Computed values

r²SCAN+U predicts that Rb2Ni3SbO8 [P-1] has a shear modulus of 34 GPa and a Young's modulus of 90 GPa. DFT-r2SCAN predicts that CdZnO2 [Pna2_1] has a shear modulus of 27 GPa and a Young's modulus of 75 GPa.